Calculated properties

* loss of one H atom from adsorbed AlH(CH₃)Cl to the Al/Ni-terminated NiAl(110) surface, leaving Al(CH₃)Cl* and H*: harmonic transition-state theory on optB88-vdW//rev-vdW-DF2 (remark: the same calculation in rev-vdW-DF2 missed its lab check on barriers) log10 k_fwd (s⁻¹) at 200 °C 12.5, log10 k_fwd (s⁻¹) at 300 °C 12.6, log10 k_fwd (s⁻¹) at 400 °C 12.7, log10 of the reverse rate coefficient in s⁻¹ per surface site at 300 °C, for unit coverages of the reacting species 11.7, base-10 logarithm of the reactive sticking coefficient at 300 °C 0.0
* Y/W co-doped tetragonal Hf₀.₅Zr₀.₅O₂ (P42/nmc) with 12.5% Y and 6.25% W on the cation sites, cell and ions relaxed to zero stress, single Hf₁₃Zr₁₃Y₄W₂O₆₄ SQS cell: DFT-LDA (remark: not checked against measurements; the tetragonal cell is distorted, and is tetragonal only on average; the atoms moved further after the cell was relaxed, which leaves some stress) shortest pseudocubic lattice parameter 5.040 Å, second-longest pseudocubic lattice parameter 5.069 Å, longest pseudocubic axis 5.165 Å
* quartz (SiO₂) in P3₂21, C–Mg defect pair (C_Si–Mg_Si), charge -2, C1 symmetry, local vibrational mode: the 3rd highest of 4, in a phonon gap: r2SCAN meta-GGA (remark: its lab check passed, but had no case like this) harmonic wavenumber 941 cm-1, harmonic wavenumber ν̃ with the defect's carbon-12 atom replaced by carbon-13 936 cm-1
* non-crystalline In-Ga oxide of metal composition In:Ga = 3:1, O atom (bonded to 2 In and 1 Ga at 1.88 to 2.24 Å), pristine structure from quench run 3: r2SCAN meta-GGA (remark: such values missed their lab check; a learned potential made the glass) ¹⁷O QCC (C_Q) 3.30 MHz, ηQ 0.67
* amorphous In-Ga-Zn-O (In:Ga:Zn = 1:3:6), Zn atom (bonded to 5 O at 1.95 to 2.23 Å), pristine structure from quench run 2: LAK on r2SCAN geometries (remark: such values missed their lab check; a learned potential made the glass) C_Q (e²qQ/h) of ⁶⁷Zn 15.4 MHz
* gas-phase ion-pair formation e⁻ + Hf(OMe)3(SMe) → Hf(OMe)2(SMe)⁺ + OCH3⁻ + e⁻: B2GP-PLYP-D3(BJ)//ωB97X-D3(BJ) (remark: not checked against measurements) 0 K thermochemical limit for the reaction 9.76 eV
* fluorinated m-HfO₂(-111) slab with F coverage of 18.3 nm⁻², one impact of a neutral 5 eV F atom, incident along the normal, on a line that passes 1.14 Å from F 1.0 Å above the top and 1.30 Å from Hf 0.5 Å below the top, slab at 0 K: RPBE on r2SCAN geometries (remark: not checked against measurements; one trajectory, not a mean) lasting energy change (of the relaxed slab holding the F and whatever left it, at rest, over the untouched slab and the free projectile) -0.60 eV
* gas-phase dissociative electron attachment e⁻ + HfCp2(OH) → HfCp2⁻ + OH: B2GP-PLYP-D3(BJ)//ωB97X-D3(BJ) (remark: not checked against measurements) 0 K thermochemical limit for the reaction 5.37 eV